Computed values

CaPtSi$_3$ in I4mm by r2SCAN -> atomic volume 17.6 Å³ per atom
Σ5(310) Al boundary containing Y solute by PBE -> grain-boundary energy γ$_{GB}$ -0.378 J m⁻², ideal work of adhesion 1.98 J m⁻², segregation energy of the least favorably bound solute -1.39 eV, grain boundary expansion 1.15 Å